DFT (r2SCAN) predicts that Sn2ZnBeAs4 in No. 82 has a κ_ph,a (300 K, r2SCAN BTE) of 19.27 W/(m K), a phonon thermal conductivity along b at room temperature from r²SCAN Boltzmann transport calculations of 19.27 W/(m K), a lattice thermal conductivity along the c axis at room temperature (BTE, r2SCAN) of 16.66 W/(m K), a phonon mean free path at which the normalized cumulative κ_L reaches 0.5 (BTE with r2SCAN, T = 300 K) of 214.1 nm, a mean κ_lat at room temperature with no phonon–isotope scattering (r2SCAN phonon BTE) of 19.47 W/(m K) and a fractional four-phonon contribution to the inverse lifetime of heat-carrying phonons at room temperature from Boltzmann transport theory at the r2SCAN level of 10.0 %.
DFT (r2SCAN) gives pyrite-type ZnSe2 a κ_ph,a (300 K, r2SCAN BTE) of 1.43 W/(m K), a phonon thermal conductivity along b at room temperature from r²SCAN Boltzmann transport calculations of 1.43 W/(m K), a lattice thermal conductivity along the c axis at room temperature (BTE, r2SCAN) of 1.43 W/(m K), a phonon mean free path at which the normalized cumulative κ_L reaches 0.5 (BTE with r2SCAN, T = 300 K) of 11.1 nm, a mean κ_lat at room temperature with no phonon–isotope scattering (r2SCAN phonon BTE) of 1.43 W/(m K) and a fractional four-phonon contribution to the inverse lifetime of heat-carrying phonons at room temperature from Boltzmann transport theory at the r2SCAN level of 12.0 %.
DFT (r2SCAN) gives BeZn3Se4 in No. 215 a κ_ph,a (300 K, r2SCAN BTE) of 15.96 W/(m K), a phonon thermal conductivity along b at room temperature from r²SCAN Boltzmann transport calculations of 15.96 W/(m K), a lattice thermal conductivity along the c axis at room temperature (BTE, r2SCAN) of 15.96 W/(m K), a phonon mean free path at which the normalized cumulative κ_L reaches 0.5 (BTE with r2SCAN, T = 300 K) of 124.2 nm, a mean κ_lat at room temperature with no phonon–isotope scattering (r2SCAN phonon BTE) of 17.23 W/(m K) and a fractional four-phonon contribution to the inverse lifetime of heat-carrying phonons at room temperature from Boltzmann transport theory at the r2SCAN level of 13.3 %.
DFT (r2SCAN) predicts that famatinite-type Cu3AsSe4 (remark: without scattering by electrons) has a κ_ph,a (300 K, r2SCAN BTE) of 4.50 W/(m K), a phonon thermal conductivity along b at room temperature from r²SCAN Boltzmann transport calculations of 4.50 W/(m K), a lattice thermal conductivity along the c axis at room temperature (BTE, r2SCAN) of 3.64 W/(m K), a mean κ_lat at room temperature with no phonon–isotope scattering (r2SCAN phonon BTE) of 4.24 W/(m K) and a lattice thermal conductivity along the most conductive direction at room temperature (BTE, r2SCAN) of 4.50 W/(m K). Experiment gives Cu3AsSe4 (I-42m) a thermal conductivity of 1.9 W/(m K) (300 K).
r²SCAN+rVV10 predicts that AgIn2SbTe2 in I-4m2 has a κ_ph,a (300 K, r2SCAN BTE) of 2.50 W/(m K), a phonon thermal conductivity along b at room temperature from r²SCAN Boltzmann transport calculations of 2.50 W/(m K), a lattice thermal conductivity along the c axis at room temperature (BTE, r2SCAN) of 1.55 W/(m K), a phonon mean free path at which the normalized cumulative κ_L reaches 0.5 (BTE with r2SCAN, T = 300 K) of 33.1 nm, a mean κ_lat at room temperature with no phonon–isotope scattering (r2SCAN phonon BTE) of 2.19 W/(m K) and a fractional four-phonon contribution to the inverse lifetime of heat-carrying phonons at room temperature from Boltzmann transport theory at the r2SCAN level of 31.5 %.
DFT (r2SCAN) predicts that AlMgLa3SrO8 in No. 38 has a κ_ph,a (300 K, r2SCAN BTE) of 2.66 W/(m K), a phonon thermal conductivity along b at room temperature from r²SCAN Boltzmann transport calculations of 2.76 W/(m K), a lattice thermal conductivity along the c axis at room temperature (BTE, r2SCAN) of 2.05 W/(m K), a phonon mean free path at which the normalized cumulative κ_L reaches 0.5 (BTE with r2SCAN, T = 300 K) of 6.5 nm, a mean κ_lat at room temperature with no phonon–isotope scattering (r2SCAN phonon BTE) of 2.50 W/(m K) and a fractional four-phonon contribution to the inverse lifetime of heat-carrying phonons at room temperature from Boltzmann transport theory at the r2SCAN level of 21.8 %.
DFT (r2SCAN) predicts that Mg2Ge2AsP3 in No. 5 has a κ_ph,a (300 K, r2SCAN BTE) of 18.47 W/(m K), a phonon thermal conductivity along b at room temperature from r²SCAN Boltzmann transport calculations of 15.98 W/(m K), a lattice thermal conductivity along the c axis at room temperature (BTE, r2SCAN) of 18.08 W/(m K), a phonon mean free path at which the normalized cumulative κ_L reaches 0.5 (BTE with r2SCAN, T = 300 K) of 175.8 nm, a mean κ_lat at room temperature with no phonon–isotope scattering (r2SCAN phonon BTE) of 18.22 W/(m K) and a fractional four-phonon contribution to the inverse lifetime of heat-carrying phonons at room temperature from Boltzmann transport theory at the r2SCAN level of 6.4 %.
DFT (r2SCAN) predicts that zinc blende BePo in No. 216 has a κ_ph,a (300 K, r2SCAN BTE) of 48.78 W/(m K), a phonon thermal conductivity along b at room temperature from r²SCAN Boltzmann transport calculations of 48.78 W/(m K), a lattice thermal conductivity along the c axis at room temperature (BTE, r2SCAN) of 48.78 W/(m K), a phonon mean free path at which the normalized cumulative κ_L reaches 0.5 (BTE with r2SCAN, T = 300 K) of 151.6 nm, a mean κ_lat at room temperature with no phonon–isotope scattering (r2SCAN phonon BTE) of 48.78 W/(m K) and a fractional four-phonon contribution to the inverse lifetime of heat-carrying phonons at room temperature from Boltzmann transport theory at the r2SCAN level of 12.0 %.
r²SCAN+rVV10 gives Bi2PbSe4 in No. 166 a κ_ph,a (300 K, r2SCAN BTE) of 1.72 W/(m K), a phonon thermal conductivity along b at room temperature from r²SCAN Boltzmann transport calculations of 1.72 W/(m K), a lattice thermal conductivity along the c axis at room temperature (BTE, r2SCAN) of 0.63 W/(m K), a phonon mean free path at which the normalized cumulative κ_L reaches 0.5 (BTE with r2SCAN, T = 300 K) of 23.7 nm, a mean κ_lat at room temperature with no phonon–isotope scattering (r2SCAN phonon BTE) of 1.36 W/(m K) and a fractional four-phonon contribution to the inverse lifetime of heat-carrying phonons at room temperature from Boltzmann transport theory at the r2SCAN level of 7.5 %.
DFT (r2SCAN) predicts that InMg2PN4 in No. 31 has a κ_ph,a (300 K, r2SCAN BTE) of 33.08 W/(m K), a phonon thermal conductivity along b at room temperature from r²SCAN Boltzmann transport calculations of 25.04 W/(m K), a lattice thermal conductivity along the c axis at room temperature (BTE, r2SCAN) of 33.71 W/(m K), a phonon mean free path at which the normalized cumulative κ_L reaches 0.5 (BTE with r2SCAN, T = 300 K) of 359.2 nm, a mean κ_lat at room temperature with no phonon–isotope scattering (r2SCAN phonon BTE) of 31.18 W/(m K) and a fractional four-phonon contribution to the inverse lifetime of heat-carrying phonons at room temperature from Boltzmann transport theory at the r2SCAN level of 2.2 %.
r²SCAN+rVV10 predicts that Cu2CdSiSe4 in Pmn21 has a κ_ph,a (300 K, r2SCAN BTE) of 3.06 W/(m K), a phonon thermal conductivity along b at room temperature from r²SCAN Boltzmann transport calculations of 2.14 W/(m K), a lattice thermal conductivity along the c axis at room temperature (BTE, r2SCAN) of 3.13 W/(m K), a phonon mean free path at which the normalized cumulative κ_L reaches 0.5 (BTE with r2SCAN, T = 300 K) of 132.1 nm, a mean κ_lat at room temperature with no phonon–isotope scattering (r2SCAN phonon BTE) of 2.80 W/(m K) and a fractional four-phonon contribution to the inverse lifetime of heat-carrying phonons at room temperature from Boltzmann transport theory at the r2SCAN level of 16.1 %.
r²SCAN+rVV10 gives In2TeSe in P-6m2 a κ_ph,a (300 K, r2SCAN BTE) of 7.70 W/(m K), a phonon thermal conductivity along b at room temperature from r²SCAN Boltzmann transport calculations of 7.70 W/(m K), a lattice thermal conductivity along the c axis at room temperature (BTE, r2SCAN) of 0.68 W/(m K), a phonon mean free path at which the normalized cumulative κ_L reaches 0.5 (BTE with r2SCAN, T = 300 K) of 67.1 nm, a mean κ_lat at room temperature with no phonon–isotope scattering (r2SCAN phonon BTE) of 5.45 W/(m K) and a fractional four-phonon contribution to the inverse lifetime of heat-carrying phonons at room temperature from Boltzmann transport theory at the r2SCAN level of 16.0 %.
DFT (r2SCAN) predicts that Sn2ZnBeSb4 in No. 82 has a κ_ph,a (300 K, r2SCAN BTE) of 14.73 W/(m K), a phonon thermal conductivity along b at room temperature from r²SCAN Boltzmann transport calculations of 14.73 W/(m K), a lattice thermal conductivity along the c axis at room temperature (BTE, r2SCAN) of 13.29 W/(m K), a phonon mean free path at which the normalized cumulative κ_L reaches 0.5 (BTE with r2SCAN, T = 300 K) of 296.3 nm, a mean κ_lat at room temperature with no phonon–isotope scattering (r2SCAN phonon BTE) of 14.63 W/(m K) and a fractional four-phonon contribution to the inverse lifetime of heat-carrying phonons at room temperature from Boltzmann transport theory at the r2SCAN level of 9.8 %.
r²SCAN+rVV10 predicts that ordered CdTe0.25S0.75 in No. 160 has a κ_ph,a (300 K, r2SCAN BTE) of 4.26 W/(m K), a phonon thermal conductivity along b at room temperature from r²SCAN Boltzmann transport calculations of 4.26 W/(m K), a lattice thermal conductivity along the c axis at room temperature (BTE, r2SCAN) of 2.70 W/(m K), a phonon mean free path at which the normalized cumulative κ_L reaches 0.5 (BTE with r2SCAN, T = 300 K) of 31.4 nm, a mean κ_lat at room temperature with no phonon–isotope scattering (r2SCAN phonon BTE) of 3.82 W/(m K) and a fractional four-phonon contribution to the inverse lifetime of heat-carrying phonons at room temperature from Boltzmann transport theory at the r2SCAN level of 32.0 %.
DFT (r2SCAN) predicts that ordered Sr0.5Ca0.5O in No. 123 has a κ_ph,a (300 K, r2SCAN BTE) of 7.06 W/(m K), a phonon thermal conductivity along b at room temperature from r²SCAN Boltzmann transport calculations of 7.06 W/(m K), a lattice thermal conductivity along the c axis at room temperature (BTE, r2SCAN) of 6.28 W/(m K), a phonon mean free path at which the normalized cumulative κ_L reaches 0.5 (BTE with r2SCAN, T = 300 K) of 31.6 nm, a mean κ_lat at room temperature with no phonon–isotope scattering (r2SCAN phonon BTE) of 6.83 W/(m K) and a fractional four-phonon contribution to the inverse lifetime of heat-carrying phonons at room temperature from Boltzmann transport theory at the r2SCAN level of 15.9 %.
DFT (r2SCAN) predicts that SnGa2Te in No. 122 has a κ_ph,a (300 K, r2SCAN BTE) of 9.23 W/(m K), a phonon thermal conductivity along b at room temperature from r²SCAN Boltzmann transport calculations of 9.23 W/(m K), a lattice thermal conductivity along the c axis at room temperature (BTE, r2SCAN) of 8.24 W/(m K), a phonon mean free path at which the normalized cumulative κ_L reaches 0.5 (BTE with r2SCAN, T = 300 K) of 154.1 nm, a mean κ_lat at room temperature with no phonon–isotope scattering (r2SCAN phonon BTE) of 9.06 W/(m K) and a fractional four-phonon contribution to the inverse lifetime of heat-carrying phonons at room temperature from Boltzmann transport theory at the r2SCAN level of 12.5 %.
r²SCAN+rVV10 gives Hg2BeTe3 in Cc a κ_ph,a (300 K, r2SCAN BTE) of 0.69 W/(m K), a phonon thermal conductivity along b at room temperature from r²SCAN Boltzmann transport calculations of 0.63 W/(m K), a lattice thermal conductivity along the c axis at room temperature (BTE, r2SCAN) of 0.75 W/(m K), a phonon mean free path at which the normalized cumulative κ_L reaches 0.5 (BTE with r2SCAN, T = 300 K) of 50.4 nm, a mean κ_lat at room temperature with no phonon–isotope scattering (r2SCAN phonon BTE) of 0.71 W/(m K) and a fractional four-phonon contribution to the inverse lifetime of heat-carrying phonons at room temperature from Boltzmann transport theory at the r2SCAN level of 29.4 %.
DFT (r2SCAN) gives AgBe2GaS4 in I-42m a κ_ph,a (300 K, r2SCAN BTE) of 8.33 W/(m K), a phonon thermal conductivity along b at room temperature from r²SCAN Boltzmann transport calculations of 8.33 W/(m K), a lattice thermal conductivity along the c axis at room temperature (BTE, r2SCAN) of 6.11 W/(m K), a phonon mean free path at which the normalized cumulative κ_L reaches 0.5 (BTE with r2SCAN, T = 300 K) of 36.6 nm, a mean κ_lat at room temperature with no phonon–isotope scattering (r2SCAN phonon BTE) of 7.72 W/(m K) and a r2SCAN four-phonon scattering fraction for heat-carrying modes at room temperature of 11.3 %.
DFT (r2SCAN) predicts that PbTi2O5 in Pmmn has a κ_ph,a (300 K, r2SCAN BTE) of 4.02 W/(m K), a phonon thermal conductivity along b at room temperature from r²SCAN Boltzmann transport calculations of 3.02 W/(m K), a lattice thermal conductivity along the c axis at room temperature (BTE, r2SCAN) of 1.37 W/(m K), a phonon mean free path at which the normalized cumulative κ_L reaches 0.5 (BTE with r2SCAN, T = 300 K) of 3.0 nm, a mean κ_lat at room temperature with no phonon–isotope scattering (r2SCAN phonon BTE) of 2.82 W/(m K) and a fractional four-phonon contribution to the inverse lifetime of heat-carrying phonons at room temperature from Boltzmann transport theory at the r2SCAN level of 16.4 %.
DFT (r2SCAN) predicts that CuAlSnS4 in Imma has a κ_ph,a (300 K, r2SCAN BTE) of 6.28 W/(m K), a phonon thermal conductivity along b at room temperature from r²SCAN Boltzmann transport calculations of 6.59 W/(m K), a lattice thermal conductivity along the c axis at room temperature (BTE, r2SCAN) of 5.92 W/(m K), a phonon mean free path at which the normalized cumulative κ_L reaches 0.5 (BTE with r2SCAN, T = 300 K) of 117.5 nm, a mean κ_lat at room temperature with no phonon–isotope scattering (r2SCAN phonon BTE) of 6.32 W/(m K) and a fractional four-phonon contribution to the inverse lifetime of heat-carrying phonons at room temperature from Boltzmann transport theory at the r2SCAN level of 7.5 %.
DFT (r2SCAN) gives Ca3Al2O6 in I4/mmm a κ_ph,a (300 K, r2SCAN BTE) of 8.43 W/(m K), a phonon thermal conductivity along b at room temperature from r²SCAN Boltzmann transport calculations of 8.43 W/(m K), a lattice thermal conductivity along the c axis at room temperature (BTE, r2SCAN) of 4.67 W/(m K), a phonon mean free path at which the normalized cumulative κ_L reaches 0.5 (BTE with r2SCAN, T = 300 K) of 5.8 nm, a mean κ_lat at room temperature with no phonon–isotope scattering (r2SCAN phonon BTE) of 7.21 W/(m K) and a fractional four-phonon contribution to the inverse lifetime of heat-carrying phonons at room temperature from Boltzmann transport theory at the r2SCAN level of 13.6 %.
DFT (r2SCAN) gives Zn2GeS4 in No. 121 a κ_ph,a (300 K, r2SCAN BTE) of 10.41 W/(m K), a phonon thermal conductivity along b at room temperature from r²SCAN Boltzmann transport calculations of 10.41 W/(m K), a lattice thermal conductivity along the c axis at room temperature (BTE, r2SCAN) of 16.80 W/(m K), a phonon mean free path at which the normalized cumulative κ_L reaches 0.5 (BTE with r2SCAN, T = 300 K) of 156.2 nm, a mean κ_lat at room temperature with no phonon–isotope scattering (r2SCAN phonon BTE) of 13.12 W/(m K) and a fractional four-phonon contribution to the inverse lifetime of heat-carrying phonons at room temperature from Boltzmann transport theory at the r2SCAN level of 9.7 %.
DFT (r2SCAN) predicts that β-HgB4O7 has a κ_ph,a (300 K, r2SCAN BTE) of 4.44 W/(m K), a phonon thermal conductivity along b at room temperature from r²SCAN Boltzmann transport calculations of 9.39 W/(m K), a lattice thermal conductivity along the c axis at room temperature (BTE, r2SCAN) of 8.14 W/(m K), a phonon mean free path at which the normalized cumulative κ_L reaches 0.5 (BTE with r2SCAN, T = 300 K) of 7.5 nm, a mean κ_lat at room temperature with no phonon–isotope scattering (r2SCAN phonon BTE) of 7.55 W/(m K) and a fractional four-phonon contribution to the inverse lifetime of heat-carrying phonons at room temperature from Boltzmann transport theory at the r2SCAN level of 9.4 %.
DFT (r2SCAN) predicts that ordered Sc0.25Ga0.75N in No. 8 has a κ_ph,a (300 K, r2SCAN BTE) of 61.91 W/(m K), a phonon thermal conductivity along b at room temperature from r²SCAN Boltzmann transport calculations of 80.80 W/(m K), a lattice thermal conductivity along the c axis at room temperature (BTE, r2SCAN) of 58.42 W/(m K), a phonon mean free path at which the normalized cumulative κ_L reaches 0.5 (BTE with r2SCAN, T = 300 K) of 159.4 nm, a mean κ_lat at room temperature with no phonon–isotope scattering (r2SCAN phonon BTE) of 69.79 W/(m K) and a fractional four-phonon contribution to the inverse lifetime of heat-carrying phonons at room temperature from Boltzmann transport theory at the r2SCAN level of 3.0 %.